compound, symmetry, method, shear modulus [GPa], Young modulus [GPa]
LiAl7As6S2, P-4m2, r²SCAN+rVV10, 38, 96
tetragonal technetium silicide TcSi2, "I4/mmm, #139", r2SCAN, 125, 316